Relaxed structures from a DFT study of the reaction Ge-Se + HBr → Ge-Br + H-Se of one molecule with one Ge-Se bond in amorphous GeSe2

They can include metastable forms, forms that only their symmetry keeps from distorting, and reference structures, such as a clean host or a free molecule. Many lattices were held, and may come from another functional. Learned potentials proposed many of the starting structures, and made any amorphous part.

A cell of the film with the gas or its products, at a minimum along the reaction's path (1 Br, 34 Ge, 1 H and 68 Se atoms), relaxed in r2SCAN+rVV10:
104
Lattice="14.4029 -0.4137 -0.1666 -0.4284 14.7986 0.2895 -0.1702 0.2859 14.8278" pbc="T T T"
Ge 10.399 -0.001 -0.063
Se 12.769 0.111 -0.05
Se 6.422 0.547 0.081
Ge 5.525 7.023 0.077
Se 5.166 4.668 0.199
Se 8.863 5.442 0.409
Se 9.755 1.987 1.064
Se 0.648 12.548 1.093
Se 9.09 12.772 1.098
Se 5.759 11.561 1.257
Se 12.703 5.102 1.455
Ge 6.948 13.569 1.619
Ge 3.456 8.34 1.845
Se 13.429 8.999 2.164
Se 1.816 6.705 2.337
Se 5.713 7.803 2.333
Se 0.473 1.376 2.5
Ge 4.896 4.331 2.534
Se 4.233 2.069 2.612
Ge 12.533 6.94 2.94
Se 2.626 10.139 3.084
Se 11.509 -0.115 3.235
Ge 4.458 11.623 3.219
Se 7.279 0.066 3.325
Se 3.376 13.696 3.32
Se 7.041 4.624 3.577
Ge 3.176 5.537 3.827
Ge 2.195 2.105 3.864
Se 10.44 7.196 4.083
Ge 13.764 -0.052 4.327
Se -0.297 12.764 4.447
Se 1.617 4.156 4.905
Se 13.886 6.49 4.862
Se 5.958 11.126 4.999
Ge 1.838 13.409 5.142
Ge 10.374 0.144 5.242
Se 11.575 3.462 5.308
Ge 6.627 13.349 5.428
Se 4.268 6.896 5.465
Ge 6.065 5.338 5.599
Se 9.432 2.34 5.67
Se 2.277 0.781 5.862
Ge 11.973 7.44 5.905
Se 12.148 9.811 6.013
Se 4.906 3.237 6.14
Se 8.83 12.966 6.212
Se 1.632 10.03 6.65
Ge 6.896 1.628 6.774
Se 12.229 0.347 6.91
Se 7.885 6.096 6.884
Se 2.805 12.043 6.883
Se 5.223 14.297 7.09
H 4.49 3.618 7.51
Ge 13.967 10.189 7.534
Ge 11.953 4.117 7.565
Se 5.188 8.932 7.946
Se 14.17 3.394 7.974
Se 11.537 6.432 8.002
Se 1.745 6.75 8.12
Se -0.068 12.894 8.321
Se 10.612 11.415 8.597
Ge 6.784 7.284 8.65
Ge 12.164 13.142 8.685
Ge 10.918 0.957 8.911
Br 6.702 2.525 9.009
Se 6.835 11.468 8.973
Se 8.772 0.007 9.193
Ge 3.708 7.574 9.224
Se 10.528 3.253 9.267
Se 13.392 9.091 9.558
Se 5.278 5.886 9.83
Se 8.658 8.132 9.83
Ge 8.829 12.501 9.774
Ge 0.663 7.852 9.954
Se 2.597 0.156 10.094
Se 2.64 3.978 10.293
Ge 0.291 4.317 10.414
Se 12.026 14.561 10.583
Ge 7.474 10.01 10.736
Se 2.624 8.764 10.949
Se 13.878 5.904 11.178
Ge 2.043 2.01 11.496
Se 5.763 14.33 11.538
Se 8.894 11.489 11.927
Se -0.184 2.659 12.053
Se 5.694 9.338 12.114
Ge 3.497 14.397 12.279
Se 9.617 0.377 12.492
Se 7.272 3.286 12.467
Se -0.309 13.523 12.49
Ge 7.311 0.913 12.797
Se 11.045 4.312 12.909
Se 3.331 12.155 13.062
Se 7.043 7.694 13.277
Se 3.302 1.395 13.414
Se 11.245 8.073 13.519
Se 0.345 9.791 13.537
Ge 1.075 12.063 13.746
Ge 9.031 3.674 14.032
Se 3.394 8.538 14.307
Se 11.348 11.389 14.45
Ge 13 13.07 14.446
Ge 11.001 5.991 14.586
Ge 12.758 9.491 14.686

A cell of the film after the reaction (1 Br, 34 Ge, 1 H and 68 Se atoms), relaxed in r2SCAN+rVV10:
104
Lattice="14.4029 -0.4137 -0.1666 -0.4284 14.7986 0.2895 -0.1702 0.2859 14.8278" pbc="T T T"
Ge 10.414 0.115 -0.053
Se 12.779 0.298 -0.106
Se 6.47 0.809 0.119
Ge 5.475 7.024 0.08
Se 5.082 4.664 0.202
Se 8.782 5.478 0.405
Se 0.712 12.783 0.999
Se 9.79 2.118 1.051
Se 8.979 12.915 1.093
Se 5.6 11.848 1.215
Se 12.64 5.233 1.424
Ge 6.883 13.791 1.659
Ge 3.467 8.371 1.892
Se 13.493 9.06 2.224
Se 5.727 7.81 2.331
Se 1.811 6.75 2.41
Se 3.921 2.078 2.478
Ge 4.822 4.278 2.542
Se 0.299 1.261 2.864
Ge 12.5 7.033 2.956
Se 2.663 10.203 3.115
Ge 4.505 11.671 3.286
Se 7.309 0.219 3.418
Se 11.288 13.498 3.395
Se 6.984 4.542 3.549
Se 3.514 13.773 3.606
Ge 3.159 5.521 3.87
Ge 2.151 2.061 4.092
Se 10.409 7.364 4.071
Ge 13.334 14.03 4.46
Se 9.731 2.075 4.795
Se 0.118 12.41 4.753
Ge 10.664 -0.173 4.925
Se 13.8 6.462 4.88
Se 6.128 11.189 4.944
Se 1.574 4.165 4.975
Se 11.555 3.506 5.143
Se 4.275 6.879 5.47
Ge 2.145 13.407 5.501
Ge 6.684 13.439 5.484
Ge 6.059 5.298 5.602
Ge 11.932 7.503 5.916
Se 2.266 0.79 6.114
Se 12.257 9.863 6.055
Se 5.093 3.198 6.205
Se 12.689 0.138 6.25
Se 8.872 13.028 6.311
Se 7.896 6.168 6.804
Se 1.78 10.02 6.826
Se 3.048 11.968 7.196
Se 5.307 14.292 7.18
H 4.403 3.666 7.426
Ge 7.124 1.509 7.516
Ge 11.672 4.143 7.504
Ge -0.354 10.565 7.798
Se 13.919 3.428 7.882
Se 5.184 8.95 7.945
Se 11.364 6.474 7.951
Se 1.737 6.717 8.08
Ge 10.78 0.992 8.287
Ge 6.789 7.287 8.606
Se 10.665 11.549 8.605
Se 0.036 12.803 8.555
Ge 12.275 13.233 8.558
Se 6.851 11.478 8.984
Se 10.189 3.235 9.066
Ge 3.71 7.543 9.184
Se 8.784 0.105 9.416
Br 5.84 2.172 9.477
Se 13.384 8.979 9.572
Se 5.282 5.846 9.742
Se 12.527 0.113 9.845
Se 8.652 8.109 9.832
Ge 8.815 12.574 9.781
Se 2.563 3.885 9.988
Ge 0.672 7.764 9.957
Ge 0.226 4.24 10.293
Se 2.247 14.832 10.333
Ge 7.511 10.008 10.731
Se 2.63 8.678 10.951
Se 13.924 5.809 11.187
Ge 2.098 1.965 11.324
Se 8.975 11.468 11.899
Se 5.868 14.035 11.865
Se -0.118 2.577 11.964
Se 5.689 9.358 12.08
Ge 3.538 14.35 12.265
Se 7.34 3.297 12.358
Se -0.485 13.546 12.407
Se 9.669 0.434 12.506
Ge 7.353 0.941 12.825
Se 11.011 4.506 12.867
Se 3.214 12.115 13.026
Se 6.971 7.664 13.248
Se 3.383 1.462 13.264
Se 0.227 9.87 13.588
Ge 0.956 12.147 13.666
Se 10.972 8.34 13.764
Ge 9.037 3.752 13.984
Se 3.355 8.575 14.351
Ge 12.996 13.252 14.432
Ge 10.902 6.138 14.593
Se 11.337 11.59 14.691
Ge 12.687 9.633 14.788

A cell of the film with the gas or its products, at a minimum along the reaction's path (1 Br, 34 Ge, 1 H and 68 Se atoms), relaxed in r2SCAN+rVV10:
104
Lattice="14.85 -0.4396 0.6758 -0.4417 14.331 0.0771 0.707 0.0677 14.2996" pbc="T T T"
H 2.96 10.85 0.593
Se 2.79 4.191 0.769
Se 6.65 3.345 0.867
Se 13.302 5.972 0.906
Se 0.221 9.523 1.096
Ge 4.324 2.309 1.212
Se 10.248 3.231 1.477
Ge 12.89 8.224 1.499
Br 3.374 10.094 1.817
Se 8.469 9.652 2.017
Se 3.885 13.602 2.235
Ge 12.133 4.462 2.327
Ge 13.088 1.058 2.522
Se 6.176 6.888 2.541
Ge 5.826 11.977 2.532
Ge 8.657 7.194 2.706
Ge 6.181 4.581 2.848
Se 14.033 3.181 2.91
Se 10.821 0.763 3.205
Ge 0.729 8.655 3.258
Se 11.581 8.795 3.397
Se 1.477 1.528 3.458
Se 3.949 4.065 3.603
Se 2.861 7.599 3.562
Se 6.847 13.991 3.633
Se 14.188 13.888 3.686
Se 10.651 12.847 4.114
Se 7.744 3.61 4.343
Se 10.969 5.061 4.325
Se 14.412 6.285 4.661
Se 0.516 10.541 4.686
Ge 12.207 7.006 4.81
Se 4.201 11.392 5.066
Ge 8.519 13.192 5.089
Se 8.043 7.499 5.4
Ge 0.931 2.018 5.765
Ge 4.256 3.569 5.897
Se 2.584 7.606 5.877
Ge 7.529 5.216 6.041
Ge 2.43 9.99 5.988
Se 8.183 11.024 5.958
Se 5.132 1.536 6.535
Se 13.451 2.11 6.569
Se 1.996 3.959 6.628
Se 9.354 0.562 6.654
Ge 5.963 11.206 6.704
Se 1.215 14.278 6.78
Se 5.395 5.354 7.04
Se 11.818 7.876 6.969
Ge 9.574 7.253 7.267
Se 5.477 9.015 7.373
Se 9.241 4.93 7.656
Se 5.538 13.103 8.042
Se 2.041 10.942 8.111
Se 12.462 13.056 8.175
Se 0.316 7.328 8.32
Ge 7.993 -0.062 8.488
Ge 13.091 1.019 8.642
Ge 5.087 2.606 8.816
Ge 1.468 0.387 9.008
Se 9.056 8.632 9.128
Ge 0.358 9.593 9.144
Se 11.121 1.88 9.635
Se 3.806 7.028 9.595
Se 7.287 1.852 9.655
Ge 5.638 8.558 9.685
Se 12.912 9.84 9.757
Se 3.676 0.463 9.984
Se 14.795 1.671 10.202
Se 7.533 7.203 10.187
Ge 13.095 12.152 10.236
Se 8.61 12.871 10.205
Se 0.407 6.15 10.355
Se 0.443 12.861 10.41
Se 5.581 10.768 10.467
Ge 10.615 0.028 11.076
Se 11.883 7.022 11.201
Ge 2.164 7.534 11.185
Se 2.332 3.625 11.45
Se 1.159 9.637 11.372
Se 9.025 4.232 11.847
Se 5.815 4.641 11.761
Ge 3.259 1.559 12.116
Se 11.881 13.01 12.058
Se 9.579 9.896 12.329
Ge 11.009 5.232 12.498
Se 12.823 3.697 12.57
Ge 5.584 10.712 12.821
Ge 3.786 4.916 12.879
Se 5.492 1.239 13.007
Ge 11.209 8.351 13.039
Se 3.456 11.812 13.042
Se 9.889 0.876 13.194
Se 2.861 7.064 13.349
Ge 7.507 5.455 13.404
Se 6.182 8.583 13.694
Se 2.149 0.401 13.875
Ge 11.853 2.037 13.944
Se 7.228 12.074 13.935
Se 12.809 9.738 14.093
Ge 8.17 9.839 14.233
Ge 3.891 13.776 14.321
Se 13.706 0.636 14.479
Se 10.499 6.581 14.459

A cell of the film with the gas or its products, at a minimum along the reaction's path (1 Br, 34 Ge, 1 H and 68 Se atoms), relaxed in r2SCAN+rVV10:
104
Lattice="14.85 -0.4396 0.6758 -0.4417 14.331 0.0771 0.707 0.0677 14.2996" pbc="T T T"
Se 2.818 4.261 0.832
Se 6.632 3.251 0.91
Se 13.343 5.988 0.919
Se 0.264 9.527 0.919
H 4.358 9.225 1.006
Ge 4.268 2.285 1.244
Ge 12.908 8.269 1.358
Se 10.226 3.321 1.465
Br 3.589 10.165 1.906
Se 8.321 9.714 2.018
Ge 12.096 4.555 2.348
Se 3.761 13.62 2.352
Se 6.157 6.827 2.525
Ge 13.022 1.147 2.571
Ge 8.622 7.253 2.662
Ge 5.791 12.113 2.728
Ge 6.204 4.522 2.877
Se 10.721 0.805 3.12
Se 13.947 3.262 3.053
Ge 0.72 8.625 3.073
Se 11.588 8.94 3.216
Se 2.667 7.256 3.27
Se 1.407 1.596 3.491
Se 14.525 -0.36 3.698
Se 3.989 4.006 3.68
Se 6.742 14.124 3.914
Se 10.531 12.883 4.005
Se 10.89 5.243 4.29
Se 0.761 10.624 4.343
Se 7.785 3.607 4.388
Se 14.302 6.444 4.718
Ge 12.11 7.213 4.736
Se 4.326 11.656 5.138
Ge 8.52 13.271 5.193
Se 7.948 7.548 5.344
Se 2.857 7.639 5.566
Ge 2.583 10.011 5.715
Ge 0.929 2.081 5.813
Ge 4.29 3.546 5.986
Ge 7.556 5.257 6.039
Se 8.255 11.073 6.039
Se 1.672 -0.001 6.701
Se 5.164 1.519 6.652
Se 13.455 2.18 6.672
Se 2.031 3.995 6.689
Se 9.486 0.581 6.772
Se 11.662 8.197 6.836
Ge 6.045 11.247 6.801
Se 5.457 5.321 7.115
Ge 9.485 7.418 7.22
Se 5.446 9.038 7.35
Se 9.305 5.082 7.632
Se 2.059 10.871 7.867
Se 0.307 7.278 8.152
Se 5.638 13.118 8.183
Se 12.478 13.065 8.18
Ge 8.087 -0.031 8.589
Ge 13.114 1.012 8.704
Ge 5.118 2.599 8.925
Ge 1.506 0.379 9.018
Ge 0.385 9.542 8.957
Se 8.929 8.748 9.109
Se 3.773 6.887 9.503
Se 11.148 1.847 9.72
Ge 5.545 8.475 9.653
Se 12.937 9.817 9.664
Se 7.323 1.853 9.766
Se 3.694 0.454 10.041
Se 7.503 7.226 10.176
Ge 13.148 12.11 10.208
Se 14.817 1.623 10.278
Se 0.531 12.761 10.302
Se 8.674 12.849 10.267
Se 5.327 10.661 10.462
Se 15.161 5.693 10.882
Se 11.76 7.044 11.111
Ge 2.11 7.452 11.056
Ge 10.692 -0.021 11.154
Se 1.237 9.613 11.171
Se 2.294 3.573 11.547
Se 5.8 4.643 11.8
Se 9.001 4.191 11.894
Se 12.003 12.975 12.081
Ge 3.23 1.506 12.189
Se 9.486 9.931 12.328
Se 12.802 3.759 12.547
Ge 10.968 5.264 12.472
Ge 5.399 10.712 12.812
Ge 3.763 4.9 12.911
Ge 11.154 8.385 12.968
Se 5.446 1.158 13.098
Se 3.315 11.794 13.08
Se 9.948 0.836 13.26
Se 2.773 7.043 13.252
Ge 7.49 5.382 13.471
Se 6.095 8.566 13.684
Se 7.075 12.076 13.843
Se 2.1 0.375 13.944
Se 12.838 9.75 13.921
Ge 11.862 2.11 13.956
Ge 8.07 9.906 14.221
Se 10.514 6.633 14.435
Ge 3.813 13.678 14.411
Se 13.759 0.791 14.515

A cell of the film with the gas or its products, at a minimum along the reaction's path (1 Br, 34 Ge, 1 H and 68 Se atoms), relaxed in r2SCAN+rVV10:
104
Lattice="14.85 -0.4396 0.6758 -0.4417 14.331 0.0771 0.707 0.0677 14.2996" pbc="T T T"
Se 13.296 5.945 0.957
Se -0.084 9.784 1.001
Se 3.021 4.755 1.056
Se 6.47 3.009 1.187
Ge 3.937 2.477 1.375
Ge 12.733 8.172 1.506
Se 10.257 3.127 1.616
Se 3.936 13.491 2.019
Se 8.598 9.421 2.209
Ge 12.185 4.371 2.358
Ge 5.686 11.691 2.594
Ge 13.129 0.986 2.652
Se 14.14 3.115 2.748
Se 6.313 6.713 2.764
Se 3.053 8.502 2.842
Ge 8.806 6.957 2.893
Ge 0.735 8.969 3.048
Ge 6.193 4.415 3.078
Se 10.913 0.784 3.53
Se 11.574 8.66 3.531
Se 6.918 13.713 3.496
Se 1.519 1.609 3.594
Se 14.28 13.904 3.848
Se 3.928 4.141 3.858
Se 7.828 3.476 4.511
Se 11.275 4.905 4.497
Se 10.737 12.897 4.527
Se 14.748 6.47 4.598
Se 0.5 10.756 4.588
Ge 12.455 6.915 4.864
Se 3.234 8.04 5.138
Se 4.248 11.82 5.154
Ge 8.452 13.093 5.186
Se 8.161 7.41 5.489
Ge 2.506 10.251 5.738
Ge 0.901 2.149 5.885
Ge 4.229 3.61 6.127
Ge 7.635 5.131 6.153
Se 8.097 10.982 6.179
Se 9.022 0.536 6.735
Se 13.411 2.222 6.687
Se 1.607 0.067 6.772
Se 5.14 1.596 6.77
Se 1.985 4.037 6.867
Ge 5.861 11.205 6.88
Se 5.477 5.437 7.074
Se 12.011 7.706 7.056
Ge 9.732 7.158 7.323
Se 5.321 8.973 7.449
Se 9.37 4.838 7.743
Se 0.525 7.5 7.93
Se 2.029 11.103 7.894
Se 12.427 13.084 8.197
Se 5.408 12.921 8.441
Ge 7.858 -0.172 8.669
Ge 13.001 1.044 8.712
Ge 0.408 9.677 8.913
Ge 5.173 2.748 8.994
Ge 1.375 0.522 9.059
Se 9.051 8.552 9.133
Se 3.808 6.672 9.568
Se 10.995 1.81 9.706
Ge 5.592 8.239 9.721
Se 12.93 9.831 9.726
Se 7.222 1.722 9.906
Se 0.326 6.21 9.882
Se 3.559 0.775 10.007
Se 7.592 7.017 10.155
Ge 13.106 12.137 10.23
Se 14.639 1.705 10.327
Se 8.59 12.769 10.31
Se 0.477 12.884 10.359
Se 5.336 10.306 10.81
Ge 2.071 7.454 10.943
Se 1.31 9.66 11.097
Ge 10.592 -0.058 11.165
Se 11.759 6.759 11.17
H 3.577 12.426 11.779
Se 5.697 4.821 11.912
Se 1.952 3.701 12.028
Se 8.885 4.021 11.968
Se 4.902 13.013 12.045
Se 11.889 12.919 12.09
Ge 3.067 1.665 12.215
Se 9.467 9.698 12.4
Ge 10.886 5.027 12.561
Se 12.748 3.553 12.679
Ge 11.119 8.137 12.975
Ge 3.662 5.06 13.061
Se 5.258 1.862 13.192
Se 2.559 7.145 13.198
Ge 5.579 10.142 13.158
Se 9.874 0.713 13.322
Se 2.208 0.052 13.733
Ge 7.459 5.157 13.687
Se 12.691 9.567 14.01
Ge 11.828 1.886 14.086
Se 6.354 8.11 14.069
Se 7.2 11.66 14.101
Ge 4.112 13.968 14.093
Br 3.507 10.521 14.171
Ge 8.269 9.521 14.443
Se 10.42 6.437 14.476
Se 13.63 0.423 14.65

A cell of the film after the reaction (1 Br, 34 Ge, 1 H and 68 Se atoms), relaxed in r2SCAN+rVV10:
104
Lattice="14.85 -0.4396 0.6758 -0.4417 14.331 0.0771 0.707 0.0677 14.2996" pbc="T T T"
Se 13.294 5.982 0.967
Se -0.092 9.818 1.011
Se 3.023 4.774 1.052
Se 6.476 3.008 1.175
Ge 3.934 2.499 1.383
Ge 12.724 8.21 1.518
Se 10.257 3.151 1.607
Se 3.892 13.493 2.057
Se 8.584 9.439 2.215
Ge 12.185 4.394 2.354
Ge 13.12 1.01 2.647
Ge 5.672 11.721 2.605
Se 14.139 3.136 2.738
Se 6.334 6.71 2.757
Se 3.045 8.528 2.82
Ge 8.826 6.979 2.886
Ge 6.215 4.411 3.069
Ge 0.73 8.991 3.052
Se 10.898 0.805 3.512
Se 11.568 8.684 3.548
Se 6.895 13.745 3.521
Se 1.512 1.614 3.59
Se 14.704 -0.412 3.772
Se 3.947 4.141 3.852
Se 7.84 3.469 4.509
Se 11.278 4.918 4.498
Se 10.728 12.915 4.503
Se 14.748 6.488 4.599
Se 0.502 10.762 4.61
Ge 12.454 6.93 4.867
Se 3.254 8.051 5.111
Se 4.251 11.833 5.159
Ge 8.451 13.112 5.182
Se 8.175 7.407 5.489
Ge 2.518 10.248 5.74
Ge 0.913 2.146 5.885
Ge 4.246 3.608 6.122
Ge 7.649 5.128 6.149
Se 8.105 11 6.175
Se 9.046 0.552 6.737
Se 13.426 2.232 6.69
Se 1.622 0.064 6.773
Se 5.157 1.596 6.775
Se 2.001 4.034 6.862
Ge 5.87 11.21 6.879
Se 5.493 5.432 7.078
Se 12.012 7.706 7.065
Ge 9.735 7.154 7.33
Se 5.355 8.967 7.424
Se 9.374 4.833 7.747
Se 0.508 7.482 7.91
Se 2.055 11.062 7.91
Se 12.437 13.096 8.195
Se 5.424 12.928 8.441
Ge 7.878 -0.172 8.658
Ge 13.01 1.053 8.712
Ge 0.392 9.657 8.899
Ge 5.175 2.752 8.999
Ge 1.381 0.517 9.061
Se 9.052 8.546 9.141
Se 3.8 6.675 9.541
Se 11.005 1.822 9.708
Ge 5.584 8.242 9.701
Se 12.921 9.846 9.698
Se 7.21 1.688 9.935
Se 0.34 6.171 9.85
Se 3.557 0.788 10.014
Se 7.581 7.021 10.155
Ge 13.12 12.144 10.227
Se 14.65 1.706 10.326
Se 8.612 12.77 10.3
Se 0.489 12.877 10.358
Se 5.302 10.303 10.781
Ge 2.062 7.443 10.923
Se 1.261 9.631 11.091
Ge 10.606 -0.05 11.162
Se 11.792 6.791 11.188
H 5.857 13.881 11.812
Se 8.902 4.04 11.947
Se 5.701 4.819 11.903
Se 1.95 3.718 12.024
Se 4.748 12.941 12.105
Se 11.901 12.926 12.088
Ge 3.048 1.672 12.223
Se 9.446 9.701 12.406
Ge 10.9 5.047 12.552
Se 12.758 3.57 12.675
Ge 11.112 8.159 12.986
Ge 3.666 5.066 13.053
Ge 5.571 10.126 13.128
Se 5.248 1.88 13.184
Se 2.571 7.155 13.177
Se 9.875 0.73 13.31
Ge 7.47 5.161 13.675
Se 2.2 0.105 13.787
Se 12.661 9.606 14.033
Ge 11.827 1.906 14.078
Se 6.334 8.112 14.084
Br 3.479 10.561 14.088
Se 7.169 11.66 14.073
Ge 4.111 14.008 14.129
Se 10.418 6.445 14.474
Ge 8.246 9.537 14.453
Se 13.626 0.441 14.647

A cell of the film after the gas was taken out (34 Ge and 68 Se atoms), relaxed in r2SCAN+rVV10:
102
Lattice="14.85 -0.4396 0.6758 -0.4417 14.331 0.0771 0.707 0.0677 14.2996" pbc="T T T"
Se 2.863 4.021 0.819
Se 6.668 3.251 0.911
Se 13.363 6.133 0.865
Se 0.167 9.84 0.888
Ge 4.393 2.14 1.312
Ge 12.871 8.393 1.401
Se 10.263 3.35 1.47
Se 8.46 9.678 2.089
Ge 12.187 4.578 2.244
Se 3.395 13.188 2.363
Ge 13.038 1.146 2.559
Se 6.238 6.841 2.56
Ge 8.704 7.221 2.745
Se 14.065 3.259 2.797
Se 3.048 8.455 2.838
Ge 5.469 11.746 2.756
Ge 6.221 4.531 2.874
Ge 0.756 9.013 3.02
Se 10.764 0.893 3.266
Se 11.662 8.922 3.376
Se 1.442 1.597 3.501
Se 14.557 -0.348 3.686
Se 3.987 4.101 3.679
Se 6.592 13.85 3.652
Se 10.514 12.926 4.048
Se 11.152 5.171 4.31
Se 7.838 3.626 4.355
Se 14.658 6.552 4.535
Se 0.503 10.73 4.64
Ge 12.387 7.128 4.736
Se 3.221 7.948 5.125
Ge 8.379 13.212 5.054
Se 4.169 11.796 5.226
Se 8.078 7.515 5.432
Ge 0.975 2.054 5.831
Ge 2.489 10.127 5.794
Ge 4.315 3.57 5.965
Se 8.141 11.049 5.978
Ge 7.601 5.222 6.06
Se 9.245 0.583 6.625
Se 5.19 1.534 6.612
Se 13.504 2.165 6.668
Se 2.062 3.971 6.717
Ge 5.957 11.241 6.803
Se 1.261 14.294 6.8
Se 11.91 7.932 6.914
Se 5.478 5.353 7.091
Ge 9.67 7.265 7.241
Se 5.438 9.026 7.392
Se 9.364 4.936 7.624
Se 2.079 10.828 8.018
Se 0.398 7.279 8.071
Se 12.5 13.047 8.169
Se 5.564 13.051 8.257
Ge 8.018 -0.067 8.549
Ge 13.132 0.995 8.69
Ge 5.111 2.576 8.904
Ge 1.507 0.328 9.042
Ge 0.353 9.488 9.011
Se 9.084 8.607 9.121
Se 3.862 6.882 9.585
Se 11.159 1.849 9.668
Ge 5.623 8.489 9.705
Se 12.917 9.802 9.665
Se 7.298 1.805 9.773
Se 3.708 0.398 10.033
Se 0.432 5.991 10.035
Se 7.547 7.137 10.115
Ge 13.132 12.094 10.213
Se 8.69 12.843 10.203
Se 14.82 1.583 10.289
Se 0.498 12.736 10.354
Se 5.552 10.641 10.613
Ge 10.672 -0.004 11.11
Ge 2.118 7.348 11.074
Se 11.911 7.079 11.244
Se 1.095 9.449 11.262
Se 2.339 3.479 11.542
Se 5.843 4.539 11.81
Se 9.074 4.227 11.857
Se 11.937 12.943 12.063
Ge 3.233 1.402 12.198
Se 9.34 9.828 12.381
Ge 11.037 5.27 12.512
Se 12.852 3.732 12.594
Ge 3.808 4.78 12.925
Ge 11.097 8.397 13.039
Ge 5.413 10.621 12.985
Se 3.276 11.614 13.089
Se 9.905 0.867 13.204
Se 5.417 0.991 13.182
Se 2.745 6.895 13.281
Ge 7.529 5.379 13.44
Se 2.007 0.26 13.876
Ge 11.836 2.085 13.96
Se 5.994 8.583 14.044
Se 12.679 9.863 14.022
Se 7.037 12.046 14.036
Ge 8.031 9.852 14.373
Ge 3.67 13.518 14.406
Se 13.636 0.638 14.54
Se 10.503 6.605 14.48

A cell of the film with the gas or its products, at a minimum along the reaction's path (1 Br, 34 Ge, 1 H and 68 Se atoms), relaxed in r2SCAN+rVV10:
104
Lattice="14.4688 0.1733 -0.3084 0.1747 14.6776 0.3222 -0.3135 0.3205 15.156" pbc="T T T"
Ge 10.236 3.733 0.072
Ge 1.561 3.286 0.374
Se 0.787 5.545 0.555
Se 11.628 9.105 0.598
Se 6.411 12.566 0.567
Se 4.163 7.608 0.665
Ge 2.492 9.275 0.69
Ge 14.449 0.947 0.848
Se 12.254 4.772 0.841
Ge 4.864 14.465 0.961
Ge 6.894 2.979 1.248
Se 10.377 13.143 1.545
Se 8.26 9.967 1.565
Se 0.337 13.062 1.607
Se 12.324 1.509 1.79
Se 6.162 5.187 1.891
Se 9.164 2.887 2
Se 5.721 1.222 2.283
Se 1.614 2.001 2.379
Ge 10.224 8.771 2.495
Ge 5.663 12.018 2.718
Se 1.416 9.613 2.78
Se 9.467 6.586 2.855
Se 3.779 13.381 2.902
Ge 11.629 5.604 2.966
Ge 9.201 11.732 3.024
Se 5.282 9.683 3.055
Se 13.362 7.2 3.229
Ge 11.706 14.261 3.191
Ge 6.131 4.764 4.234
Ge 3.25 9.749 4.264
Se 10.526 10.225 4.339
Se 7.395 12.456 4.35
Se 10.008 0.387 4.478
Se 13.172 13.072 4.618
Se 7.234 2.753 4.823
Se 11.586 4.031 4.753
Se 3.919 4.226 4.986
Se 2.675 11.683 5.515
Se 7.076 6.555 5.623
Ge 13.348 7.649 5.577
Se 14.345 9.801 5.611
Se 3.498 7.867 5.652
H 7.533 14.329 5.724
Se 4.117 0.343 5.783
Ge 5.154 2.469 5.984
Ge 11.67 13.942 6.284
Ge 10.632 5.402 6.466
Se 11.149 7.697 6.458
Ge 1.607 8.378 7
Se 8.318 5.311 7.127
Br 7.767 14.677 7.115
Se 10.483 12.054 7.203
Se 0.409 6.345 7.339
Se 12.57 0.733 7.404
Ge 3.215 11.469 7.819
Se 5.589 11.777 7.914
Ge 3.207 0.338 7.988
Ge 10.48 1.96 8.009
Se 1.996 2.388 8.163
Se 5.882 2.93 8.185
Se 11.819 4.233 8.251
Se 1.77 13.273 8.415
Se 2.349 9.542 8.944
Se 12.883 9.353 9.047
Ge 3.82 3.576 9.129
Se 3.709 5.953 9.055
Ge 9.899 12.436 9.48
Se 8.949 10.316 9.926
Ge 6.056 12.935 9.952
Se 9.86 7.04 10.229
Se 8.24 13.998 10.255
Se 10.987 1.377 10.372
Se 4.571 14.721 10.379
Ge 11.148 5.077 10.508
Se 11.894 13.009 10.643
Ge 11.976 7.98 10.758
Ge 12.97 10.928 10.808
Se 7.785 3.632 10.898
Se 13.169 6.01 11.329
Ge 3.783 5.641 11.428
Se 3.763 3.273 11.481
Ge 10.025 3.132 11.55
Se 0.714 11.479 11.567
Se 5.721 11.562 11.865
Ge 7.973 10.899 12.022
Se 2.103 7.009 12.355
Se 11.946 9.59 12.495
Se 5.664 6.475 12.659
Ge 7.204 4.698 12.943
Se 8.021 8.927 13.345
Se 9.312 12.303 13.448
Se 10.522 2.322 13.718
Ge 0.607 11.335 13.913
Se 3.23 0.735 14.011
Se 8.981 5.85 14.024
Se 6.515 2.774 14.101
Se -0.2 2.228 14.235
Se 13.385 13.008 14.46
Se 3.387 4.097 14.646
Ge 2.534 6.325 14.626
Se 0.217 9.065 14.603
Ge 9.376 10.309 14.694
Se 2.782 11.64 14.769
